Calculated properties

O'-form phosphorus pentoxide by r2SCAN+rVV10 and r2SCAN -> strongest infrared line 958 cm-1, strongest infrared line's intensity 1697 km/mol, total infrared intensity 5986 km/mol, highest polar longitudinal frequency 1415 cm-1
Ca5S6Sn (C2/m) by DFT-r2SCAN -> strongest infrared line 218 cm-1, strongest infrared line's intensity 980 km/mol, total infrared intensity 6171 km/mol, highest polar longitudinal frequency 333 cm-1